Calculated properties

| Compound | Symmetry | Case | Theory | Remark | Result | experiment |
|---|---|---|---|---|---|---|
| SrLaAu$_{2}$Ga$_{2}$ | P$\bar{3}$m1 | - | HSE06 | - | atomic volume 24.5 Å^3/atom | - |
| BeZn$_{2}$Se$_{3}$ | P3m1 | - | BEEF-vdW | - | calculated lowest direct bandgap 1.754 eV | - |
| Cu$_{2}$In | Cmcm | (001) in-plane biaxial strain of +1.5% | HISS | - | atomic volume 15.5 Å^3/atom | - |
| Hg$_{8}$S$_{7}$Se | P3m1 | - | Stillinger-Weber (force field) | - | atomic volume 25.5 Å^3/atom | - |
| LaAgMgIn$_{4}$ | P4/mmm | - | SOGGA | - | lowest zone-center optical phonon frequency (negative if imaginary) 58.68 cm⁻¹ | - |
| YNiGa | P$\bar{6}$m2 | - | r²SCAN | - | ΔE$_{f}$ -0.62 eV atom⁻¹ | - |
| BaSrFe$_{2}$C$_{6}$ | Fm$\bar{3}$m | - | HSE06 | doubtful | atomic volume 12.7 Å^3/atom | - |
| 2H-tin disulfide | P$\bar{3}$m1 | +2.4% [0001]/[11$\bar{2}$0] shear strain | DD-r²SCANH | - | calculated E$_{g}$ 2.50 eV | unstrained SnS2 (P-3m1): band gap = 2.2 eV (298 K, direct) |
| VAg3 | Pm-3m | - | r²SCAN | - | net magnetic moment μ 0.94 μB per atom | - |
| LiScPd$_{2}$ | P4/mmm | - | PBEsol | - | bulk modulus 109 GPa | - |
| indium gallium aluminum nitride InGaAl2N4 | No. 25 | - | PBEsol | - | atomic volume 11.8 Å^3/atom | - |
| CuHg$_{2}$GaS$_{4}$ | I$\bar{4}$ | - | PBEsol | without LO-TO splitting | top zone-centre optical mode 338 cm⁻¹ | - |
| InGaAl2P2Sb2 | P2, no. 3 | - | revTPSS | - | atomic volume 25.8 Å^3/atom | - |
| molybdenum dioxide | Fm$\bar{3}$m | - | PBEsol+SOC | - | net magnetic moment μ 0.67 μB per atom | - |
| Rb$_{2}$HgF$_{5}$ | P4/mmm | with the lattice vectors of Cs$_{2}$HgF$_{5}$ | HSE06 | without LO-TO splitting | top zone-centre optical mode 442 cm⁻¹ | - |
| FeGa$_{2}$Se$_{4}$ | I$\bar{4}$ | - | PET-OMat-S (machine-learned potential) | - | lowest zone-center optical phonon frequency (negative if imaginary) 78.19 cm⁻¹ | - |
| TiW$_{2}$Ir | P4$_{2}$/mmc | - | LAK | - | atomic volume 15.7 Å^3/atom | - |
| CaHf$_{2}$Ir$_{2}$ | I4/mmm | - | MACE-MPA-0 (machine-learned potential) | - | C44 20.95 GPa; Hill-averaged Poisson ratio 0.380; polycrystalline longitudinal sound velocity 3.569 km s⁻¹; transverse elastic wave velocity in the polycrystal 1.570 km s⁻¹; θ$_{D}$ from the mean sound velocity 187.7 K | - |
| Ti$_{2}$Nb$_{2}$Ru | R$\bar{3}$m | - | HISS | - | θ$_{D}$ from the mean sound velocity 330.5 K | - |
| SrLa$_{2}$S$_{2}$H$_{4}$ | I4/mmm | - | PBEsol+D3(BJ)+SOC | - | atomic volume 16.2 Å^3/atom | - |
| MgSiAsP | I2$_{1}$2$_{1}$2$_{1}$ | - | SOGGA | - | hole effective mass m$_{h}$* harmonically averaged over directions 0.278 mₑ | - |
| In$_{3}$Al$_{2}$AsSb$_{4}$ | R3m | -1.5% (0001) biaxial strain, out-of-plane dimension fixed | r²SCAN+D4 | doubtful: the gap is so narrow that the bands may be crossed or inverted | calculated lowest direct bandgap 0.076 eV | - |
| Sr2Fe2OS2Cl2 | I4/mmm | - | r²SCAN+rVV10 | - | ΔE$_{f}$ -1.79 eV atom⁻¹ | - |
| Ba3Sc2O7 | I4/mmm | - | optPBE-vdW | - | calculated E$_{g}$ 0.00 eV | - |